* BaMg2As2O8 (R-3): GGA-PBEsol total (electronic + ionic) dielectric constant 11.9
* CuInGeS4 (I-4, No. 82): r²SCAN volume 22.4 Å3/atom
* SrVZnF6 (P312): r²SCAN lowest Γ-point phonon frequency excluding acoustic modes (imaginary reported as negative) 91.12 cm-1
* RbMgP (P4/nmm, No. 129): PET-MAD-S 1.6 (machine-learned potential) (remark: without LO-TO splitting) maximum zone-center phonon frequency (no LO-TO splitting) 332 cm-1